Relaxed structures from a DFT study of Sc on Al's site at the threading edge (a-type) dislocation in AlN (P63mc)

They can include metastable forms and reference structures, such as a clean host or a free molecule. Learned potentials proposed many of the starting structures, and made any amorphous part.

The defect in the dipole's cell (Al339N340Sc), relaxed in r2SCAN:
680
Lattice="26.4386 0 -0.0002 1.6211 26.9622 -0.0001 0 0 9.9566" pbc="T T T"
Al 2.922 19.387 0.009
Al 4.15 22.146 0.001
Al 27.488 22.039 0.066
N 11.909 8.891 1.842
N 9.059 9.108 1.822
N 25.225 16.199 1.84
N 23.892 18.999 1.831
N 26.513 19.08 1.814
N 22.089 0.147 1.9
N 25.347 0.16 1.901
N 2.228 0.309 1.899
N 18.805 0.272 1.898
N 5.561 0.481 1.897
N 15.505 0.451 1.897
N 12.194 0.641 1.9
N 8.896 0.702 1.905
N 20.507 2.847 1.895
N 23.719 2.806 1.895
N 0.508 2.851 1.897
N 3.791 2.988 1.899
N 17.261 2.977 1.896
N 7.131 3.2 1.892
N 13.969 3.16 1.899
N 10.601 3.383 1.909
N 22.148 5.493 1.89
N 25.295 5.488 1.89
N 2.012 5.566 1.892
N 18.997 5.577 1.892
N 5.18 5.733 1.882
N 15.819 5.733 1.895
N 12.601 5.963 1.902
N 9.443 6.447 1.889
N 20.691 8.239 1.881
N 23.733 8.177 1.881
N 26.781 8.214 1.883
N 3.368 8.348 1.884
N 17.684 8.385 1.882
N 6.336 8.541 1.879
N 14.733 8.586 1.875
N 22.252 10.912 1.873
N 25.237 10.886 1.873
N 1.772 10.997 1.876
N 19.3 11.065 1.877
N 4.699 11.218 1.88
N 16.375 11.264 1.876
N 13.484 11.5 1.866
N 7.54 11.578 1.863
N 10.561 11.681 1.853
N 23.751 13.568 1.861
N 26.706 13.624 1.865
N 20.83 13.736 1.87
N 3.169 13.883 1.879
N 17.919 13.951 1.876
N 6.058 14.17 1.875
N 15.003 14.155 1.874
N 9.045 14.312 1.87
N 12.056 14.31 1.869
N 22.347 16.377 1.857
N 1.652 16.521 1.876
N 19.461 16.632 1.873
N 4.554 16.798 1.88
N 16.531 16.824 1.877
N 7.532 16.958 1.879
N 10.551 17.012 1.877
N 13.565 16.965 1.876
N 21.095 19.298 1.867
N 2.943 19.41 1.885
N 18.151 19.477 1.877
N 5.947 19.585 1.885
N 15.139 19.615 1.881
N 9.008 19.677 1.884
N 12.082 19.686 1.883
N 23.323 21.848 1.863
N 27.299 21.906 1.881
N 20.095 22.026 1.894
N 4.123 22.121 1.899
N 16.885 22.204 1.89
N 7.347 22.28 1.894
N 10.533 22.346 1.892
N 13.704 22.321 1.891
N 25.331 24.397 1.91
N 21.972 24.542 1.901
N 2.278 24.602 1.901
N 18.665 24.722 1.895
N 5.607 24.786 1.898
N 15.389 24.9 1.895
N 8.902 24.954 1.898
N 12.141 24.998 1.897
Sc 25.168 20.725 2.293
Al 21.656 21.039 2.449
Al 22.105 1.957 2.475
Al 25.336 1.971 2.477
Al 2.174 2.101 2.479
Al 18.855 2.069 2.476
Al 15.575 2.246 2.476
Al 5.481 2.253 2.485
Al 8.9 2.529 2.479
Al 12.248 2.451 2.475
Al 0.451 4.65 2.48
Al 20.552 4.648 2.477
Al 23.719 4.606 2.478
Al 3.627 4.775 2.486
Al 17.367 4.773 2.477
Al 14.143 4.954 2.476
Al 10.818 5.21 2.471
Al 22.193 7.289 2.479
Al 25.267 7.283 2.48
Al 1.897 7.362 2.484
Al 19.139 7.375 2.48
Al 4.93 7.518 2.493
Al 16.124 7.525 2.481
Al 13.178 7.727 2.479
Al 7.943 7.8 2.492
Al 10.412 8.058 2.456
Al 20.734 10.031 2.478
Al 23.738 9.965 2.478
Al 26.753 10.002 2.479
Al 3.301 10.141 2.482
Al 17.773 10.184 2.478
Al 6.247 10.367 2.474
Al 14.847 10.384 2.474
Al 11.965 10.646 2.472
Al 9.079 10.792 2.47
Al 22.251 12.69 2.474
Al 25.242 12.661 2.474
Al 1.783 12.778 2.478
Al 19.314 12.86 2.475
Al 4.701 13.022 2.477
Al 16.398 13.064 2.474
Al 7.584 13.332 2.48
Al 13.486 13.277 2.475
Al 10.553 13.424 2.478
Al 23.744 15.326 2.468
Al 26.733 15.387 2.473
Al 20.836 15.522 2.471
Al 3.18 15.678 2.479
Al 17.938 15.751 2.473
Al 6.084 15.946 2.481
Al 15.009 15.942 2.476
Al 9.055 16.081 2.48
Al 12.049 16.079 2.478
Al 25.23 17.927 2.451
Al 22.422 18.156 2.454
Al 1.572 18.315 2.477
Al 19.567 18.43 2.471
Al 4.493 18.581 2.483
Al 16.606 18.616 2.474
Al 7.501 18.738 2.48
Al 13.594 18.747 2.476
Al 10.548 18.792 2.478
Al 2.551 21.161 2.459
Al 18.433 21.251 2.466
Al 5.782 21.361 2.475
Al 15.263 21.399 2.471
Al 8.959 21.46 2.476
Al 12.112 21.47 2.475
Al 23.579 23.605 2.463
Al 27.078 23.675 2.465
Al 20.265 23.807 2.467
Al 3.993 23.902 2.475
Al 16.984 23.991 2.471
Al 7.292 24.067 2.475
Al 10.531 24.137 2.475
Al 13.745 24.113 2.473
Al 25.336 26.238 2.473
Al 22.037 26.336 2.475
Al 2.22 26.397 2.475
Al 18.736 26.512 2.474
Al 5.551 26.572 2.478
Al 15.434 26.698 2.473
Al 8.891 26.754 2.475
Al 12.156 26.804 2.474
Al 6.659 4.845 2.58
N 10.462 8.025 4.318
N 11.968 10.629 4.345
N 9.088 10.771 4.324
N 23.739 15.298 4.34
N 26.753 15.361 4.348
N 25.245 17.871 4.315
N 22.416 18.117 4.328
N 22.106 1.971 4.385
N 25.339 1.991 4.386
N 2.178 2.131 4.385
N 18.858 2.084 4.385
N 5.493 2.297 4.389
N 15.578 2.267 4.386
N 12.247 2.476 4.393
N 8.895 2.561 4.4
N 23.72 4.614 4.379
N 0.452 4.662 4.38
N 20.555 4.654 4.379
N 3.637 4.796 4.381
N 17.375 4.779 4.38
N 6.789 4.96 4.356
N 14.157 4.962 4.383
N 10.834 5.214 4.391
N 22.196 7.285 4.371
N 25.268 7.281 4.372
N 1.895 7.357 4.373
N 19.146 7.365 4.37
N 4.917 7.505 4.369
N 16.145 7.508 4.367
N 7.911 7.717 4.367
N 13.216 7.698 4.36
N 20.729 10.015 4.365
N 23.738 9.955 4.365
N 26.76 9.991 4.366
N 3.311 10.125 4.368
N 17.769 10.164 4.366
N 6.255 10.339 4.371
N 14.844 10.36 4.364
N 25.248 12.646 4.358
N 22.241 12.67 4.357
N 1.802 12.759 4.363
N 19.301 12.837 4.363
N 4.716 13.005 4.371
N 16.385 13.04 4.366
N 7.6 13.313 4.356
N 13.476 13.26 4.359
N 10.552 13.408 4.351
N 20.825 15.498 4.355
N 3.183 15.674 4.371
N 17.928 15.728 4.365
N 6.093 15.932 4.367
N 15 15.926 4.366
N 9.057 16.072 4.364
N 12.043 16.068 4.363
N 1.544 18.339 4.372
N 19.571 18.408 4.362
N 4.483 18.577 4.375
N 16.607 18.604 4.37
N 7.498 18.735 4.374
N 13.593 18.742 4.371
N 10.546 18.79 4.372
N 21.692 21.031 4.395
N 2.57 21.184 4.378
N 18.45 21.255 4.384
N 5.78 21.374 4.385
N 15.268 21.405 4.38
N 8.957 21.47 4.381
N 12.113 21.478 4.379
N 23.638 23.603 4.397
N 27.084 23.713 4.383
N 20.279 23.826 4.385
N 3.992 23.932 4.392
N 16.987 24.01 4.384
N 7.292 24.091 4.388
N 13.744 24.13 4.384
N 10.531 24.155 4.385
N 22.046 26.344 4.391
N 25.343 26.258 4.392
N 2.224 26.433 4.386
N 18.737 26.535 4.386
N 5.554 26.607 4.388
N 15.432 26.722 4.388
N 8.892 26.783 4.391
N 12.154 26.827 4.389
N 24.975 20.59 4.47
Al 5.206 5.738 4.947
Al 12.628 5.971 4.945
Al 9.483 6.519 4.931
Al 9.079 9.06 4.94
Al 23.92 18.96 4.936
Al 22.088 0.167 4.963
Al 25.349 0.193 4.964
Al 2.235 0.347 4.966
Al 18.808 0.287 4.964
Al 5.565 0.52 4.964
Al 15.507 0.475 4.963
Al 8.9 0.723 4.962
Al 12.195 0.663 4.962
Al 23.718 2.823 4.964
Al 0.508 2.875 4.963
Al 20.507 2.863 4.962
Al 3.792 3.017 4.958
Al 17.265 2.994 4.961
Al 13.975 3.181 4.959
Al 7.132 3.262 4.952
Al 10.609 3.406 4.958
Al 22.149 5.5 4.963
Al 25.294 5.497 4.964
Al 2.011 5.577 4.962
Al 19.002 5.582 4.96
Al 15.834 5.737 4.955
Al 20.692 8.232 4.965
Al 23.733 8.175 4.966
Al 26.782 8.212 4.967
Al 3.37 8.343 4.969
Al 17.688 8.371 4.964
Al 6.35 8.516 4.963
Al 14.744 8.564 4.964
Al 11.92 8.868 4.953
Al 22.247 10.9 4.966
Al 25.24 10.878 4.967
Al 1.783 10.985 4.969
Al 19.292 11.047 4.964
Al 4.713 11.2 4.966
Al 16.367 11.242 4.964
Al 7.566 11.547 4.964
Al 13.476 11.48 4.962
Al 10.559 11.656 4.96
Al 23.748 13.553 4.964
Al 26.718 13.61 4.968
Al 20.82 13.717 4.962
Al 3.18 13.871 4.967
Al 17.907 13.928 4.963
Al 6.079 14.148 4.969
Al 14.991 14.134 4.965
Al 9.052 14.297 4.965
Al 12.048 14.292 4.965
Al 25.227 16.178 4.953
Al 22.348 16.356 4.956
Al 1.636 16.524 4.965
Al 19.458 16.609 4.962
Al 4.56 16.781 4.973
Al 16.527 16.805 4.966
Al 7.537 16.946 4.971
Al 10.551 17.003 4.968
Al 13.56 16.952 4.968
Al 26.399 19.117 5.007
Al 21.131 19.263 4.962
Al 2.916 19.4 4.982
Al 18.17 19.461 4.968
Al 5.939 19.579 4.977
Al 15.145 19.607 4.969
Al 9.006 19.675 4.971
Al 12.084 19.683 4.969
Al 23.477 21.778 4.974
Al 20.13 22.03 4.961
Al 4.144 22.147 4.979
Al 16.897 22.212 4.965
Al 7.351 22.294 4.97
Al 13.708 22.329 4.966
Al 10.536 22.356 4.968
Al 25.335 24.435 4.968
Al 21.992 24.533 4.965
Al 2.298 24.658 4.977
Al 18.672 24.739 4.964
Al 5.614 24.821 4.97
Al 15.391 24.918 4.964
Al 8.907 24.976 4.967
Al 12.143 25.015 4.965
Al 27.485 22.044 5.085
N 11.909 8.89 6.821
N 9.059 9.108 6.801
N 13.484 11.5 6.845
N 7.539 11.579 6.841
N 10.561 11.681 6.831
N 23.75 13.566 6.838
N 26.705 13.627 6.844
N 20.829 13.732 6.848
N 9.044 14.312 6.849
N 12.055 14.31 6.847
N 25.22 16.19 6.807
N 22.343 16.369 6.834
N 23.86 18.977 6.808
N 21.087 19.287 6.843
N 22.092 0.144 6.878
N 25.349 0.167 6.879
N 2.233 0.317 6.877
N 18.812 0.262 6.877
N 15.508 0.449 6.875
N 5.563 0.483 6.875
N 12.195 0.64 6.879
N 8.896 0.702 6.883
N 20.508 2.846 6.873
N 23.718 2.807 6.873
N 0.508 2.853 6.876
N 3.793 2.991 6.877
N 17.263 2.974 6.874
N 7.132 3.201 6.87
N 13.97 3.159 6.877
N 10.601 3.383 6.888
N 22.148 5.493 6.868
N 25.295 5.488 6.868
N 2.012 5.568 6.87
N 18.997 5.577 6.87
N 5.181 5.735 6.861
N 15.82 5.732 6.874
N 12.601 5.963 6.88
N 9.443 6.447 6.867
N 20.691 8.238 6.86
N 23.733 8.177 6.86
N 26.781 8.215 6.861
N 3.368 8.35 6.862
N 17.684 8.384 6.86
N 6.335 8.543 6.857
N 14.733 8.585 6.854
N 22.252 10.911 6.851
N 25.237 10.886 6.851
N 1.771 10.999 6.855
N 19.299 11.064 6.855
N 4.697 11.223 6.858
N 16.375 11.263 6.855
N 3.162 13.895 6.858
N 17.918 13.95 6.854
N 6.056 14.172 6.853
N 15.003 14.154 6.852
N 1.628 16.554 6.853
N 19.459 16.63 6.852
N 4.549 16.802 6.858
N 16.53 16.824 6.855
N 7.529 16.958 6.857
N 10.55 17.012 6.855
N 13.564 16.965 6.855
N 26.429 19.201 6.876
N 2.935 19.423 6.858
N 18.148 19.477 6.855
N 5.944 19.585 6.864
N 15.138 19.615 6.859
N 9.007 19.677 6.863
N 12.082 19.686 6.861
N 23.445 21.77 6.895
N 20.11 22.022 6.866
N 27.41 21.961 6.877
N 4.146 22.127 6.877
N 16.888 22.203 6.868
N 7.352 22.281 6.872
N 10.535 22.346 6.87
N 13.705 22.321 6.869
N 25.35 24.405 6.888
N 21.997 24.507 6.88
N 2.291 24.627 6.883
N 18.671 24.717 6.874
N 5.611 24.791 6.877
N 15.39 24.899 6.874
N 8.903 24.955 6.876
N 12.142 24.998 6.875
Al 10.818 5.21 7.45
Al 10.411 8.058 7.434
Al 11.964 10.646 7.45
Al 9.078 10.792 7.449
Al 23.741 15.321 7.447
Al 20.832 15.516 7.449
Al 25.216 17.905 7.418
Al 22.396 18.135 7.442
Al 1.535 18.363 7.442
Al 24.861 20.483 7.412
Al 21.647 21.019 7.425
Al 2.575 21.179 7.444
Al 18.436 21.25 7.442
Al 15.264 21.399 7.449
Al 23.634 23.58 7.445
Al 27.094 23.676 7.449
Al 20.274 23.802 7.447
Al 16.987 23.99 7.449
Al 22.047 26.318 7.449
Al 22.105 1.955 7.454
Al 25.336 1.974 7.455
Al 2.176 2.106 7.458
Al 18.858 2.063 7.454
Al 15.577 2.244 7.454
Al 5.482 2.255 7.463
Al 8.9 2.529 7.457
Al 12.248 2.451 7.453
Al 20.552 4.646 7.455
Al 23.719 4.606 7.456
Al 0.451 4.651 7.459
Al 3.628 4.777 7.465
Al 17.368 4.771 7.455
Al 14.144 4.953 7.454
Al 22.193 7.289 7.457
Al 25.267 7.283 7.458
Al 1.897 7.363 7.462
Al 19.139 7.374 7.458
Al 4.93 7.519 7.471
Al 16.125 7.525 7.459
Al 13.178 7.727 7.457
Al 7.942 7.802 7.47
Al 20.734 10.03 7.456
Al 23.738 9.964 7.456
Al 26.753 10.003 7.458
Al 3.3 10.143 7.46
Al 17.773 10.184 7.456
Al 6.245 10.369 7.452
Al 14.847 10.383 7.453
Al 22.249 12.688 7.452
Al 25.242 12.661 7.452
Al 1.782 12.781 7.456
Al 19.312 12.858 7.453
Al 4.696 13.029 7.454
Al 16.397 13.063 7.453
Al 7.582 13.333 7.458
Al 13.485 13.277 7.453
Al 10.553 13.424 7.456
Al 26.73 15.39 7.45
Al 3.165 15.696 7.453
Al 17.936 15.75 7.452
Al 6.079 15.948 7.46
Al 15.008 15.942 7.454
Al 9.053 16.081 7.458
Al 12.048 16.079 7.456
Al 19.557 18.427 7.45
Al 4.482 18.585 7.46
Al 16.603 18.616 7.452
Al 7.499 18.738 7.458
Al 13.593 18.748 7.454
Al 10.548 18.791 7.456
Al 5.791 21.363 7.453
Al 8.961 21.46 7.454
Al 12.113 21.47 7.453
Al 3.996 23.907 7.45
Al 7.293 24.068 7.453
Al 10.532 24.137 7.453
Al 13.746 24.113 7.452
Al 25.341 26.239 7.451
Al 2.225 26.409 7.454
Al 18.738 26.509 7.452
Al 5.553 26.576 7.456
Al 15.435 26.697 7.452
Al 8.891 26.755 7.454
Al 12.156 26.804 7.452
Al 6.66 4.846 7.558
N 6.789 4.96 9.335
N 22.196 7.285 9.349
N 19.146 7.365 9.348
N 4.917 7.505 9.347
N 16.145 7.508 9.346
N 7.911 7.717 9.345
N 13.216 7.698 9.338
N 10.462 8.025 9.296
N 20.729 10.014 9.343
N 23.738 9.954 9.343
N 26.76 9.991 9.345
N 3.311 10.124 9.346
N 17.769 10.164 9.345
N 6.255 10.338 9.349
N 14.843 10.36 9.342
N 11.968 10.629 9.323
N 9.089 10.771 9.303
N 25.248 12.645 9.336
N 22.24 12.669 9.336
N 1.802 12.758 9.34
N 19.3 12.836 9.341
N 4.718 13.002 9.347
N 16.385 13.04 9.344
N 7.6 13.312 9.334
N 13.476 13.26 9.338
N 10.552 13.408 9.329
N 23.737 15.294 9.32
N 26.753 15.359 9.328
N 20.824 15.496 9.333
N 3.19 15.666 9.343
N 17.927 15.728 9.343
N 6.095 15.931 9.345
N 14.999 15.926 9.344
N 9.058 16.071 9.342
N 12.043 16.068 9.341
N 25.225 17.85 9.271
N 22.41 18.116 9.313
N 1.574 18.311 9.322
N 19.566 18.407 9.341
N 16.606 18.604 9.348
N 13.592 18.742 9.349
N 10.547 18.79 9.35
N 22.105 1.972 9.364
N 25.339 1.991 9.364
N 2.178 2.132 9.364
N 18.858 2.085 9.362
N 5.493 2.297 9.368
N 15.578 2.268 9.364
N 12.247 2.476 9.372
N 8.895 2.561 9.378
N 23.72 4.614 9.357
N 0.452 4.662 9.358
N 20.555 4.654 9.357
N 3.637 4.796 9.359
N 17.375 4.78 9.358
N 14.157 4.962 9.361
N 10.834 5.214 9.369
N 25.268 7.28 9.35
N 1.895 7.357 9.351
N 4.488 18.575 9.353
N 7.5 18.735 9.352
N 24.893 20.576 9.397
N 21.658 21.029 9.352
N 2.582 21.176 9.374
N 18.443 21.256 9.359
N 5.784 21.373 9.365
N 15.266 21.405 9.358
N 8.958 21.47 9.36
N 12.113 21.478 9.358
N 23.631 23.616 9.365
N 27.086 23.721 9.374
N 20.276 23.826 9.364
N 3.993 23.93 9.37
N 16.986 24.01 9.362
N 7.292 24.091 9.367
N 13.744 24.13 9.362
N 10.531 24.155 9.363
N 22.044 26.348 9.364
N 25.343 26.259 9.372
N 2.225 26.437 9.367
N 18.736 26.536 9.364
N 5.554 26.607 9.367
N 15.432 26.722 9.366
N 8.892 26.784 9.369
N 12.154 26.827 9.368
Al 22.086 0.168 9.94
Al 25.348 0.193 9.943
Al 2.235 0.348 9.944
Al 18.807 0.289 9.94
Al 5.565 0.52 9.942
Al 15.506 0.476 9.941
Al 8.9 0.724 9.94
Al 12.195 0.663 9.94
Al 23.718 2.824 9.942
Al 0.508 2.875 9.941
Al 20.506 2.863 9.94
Al 3.792 3.018 9.937
Al 17.264 2.994 9.939
Al 13.975 3.181 9.938
Al 7.132 3.262 9.93
Al 10.609 3.406 9.936
Al 22.149 5.5 9.941
Al 25.294 5.497 9.942
Al 2.011 5.576 9.94
Al 19.002 5.582 9.939
Al 5.206 5.738 9.925
Al 15.834 5.737 9.934
Al 12.628 5.971 9.924
Al 9.483 6.519 9.909
Al 20.691 8.232 9.943
Al 23.733 8.175 9.944
Al 26.782 8.212 9.945
Al 3.37 8.342 9.947
Al 17.688 8.371 9.942
Al 6.35 8.516 9.941
Al 14.744 8.564 9.942
Al 11.92 8.868 9.931
Al 9.08 9.06 9.918
Al 22.247 10.899 9.944
Al 25.24 10.877 9.946
Al 1.783 10.983 9.948
Al 19.292 11.047 9.943
Al 4.714 11.199 9.944
Al 16.367 11.242 9.942
Al 7.566 11.547 9.942
Al 13.476 11.48 9.94
Al 10.559 11.656 9.938
Al 23.747 13.55 9.944
Al 26.719 13.606 9.946
Al 20.819 13.716 9.941
Al 3.184 13.866 9.944
Al 17.906 13.928 9.942
Al 6.08 14.147 9.946
Al 14.991 14.134 9.943
Al 9.052 14.297 9.943
Al 12.049 14.292 9.943
Al 25.225 16.169 9.942
Al 22.346 16.354 9.938
Al 1.648 16.507 9.943
Al 19.457 16.609 9.941
Al 16.526 16.805 9.945
Al 7.538 16.946 9.948
Al 10.551 17.003 9.946
Al 13.56 16.952 9.946
Al 23.919 18.944 9.941
Al 26.431 19.032 9.935
Al 21.125 19.264 9.944
Al 18.167 19.462 9.947
Al 15.144 19.607 9.947
Al 9.008 19.675 9.949
Al 12.084 19.683 9.947
Al 23.399 21.795 9.927
Al 20.115 22.032 9.944
Al 16.894 22.212 9.944
Al 7.352 22.294 9.95
Al 13.708 22.329 9.945
Al 10.536 22.356 9.946
Al 25.326 24.436 9.944
Al 21.987 24.542 9.941
Al 2.299 24.66 9.949
Al 18.67 24.741 9.942
Al 5.614 24.82 9.947
Al 15.39 24.919 9.943
Al 8.907 24.976 9.945
Al 12.143 25.015 9.943
Al 4.563 16.778 9.95
Al 5.942 19.578 9.954
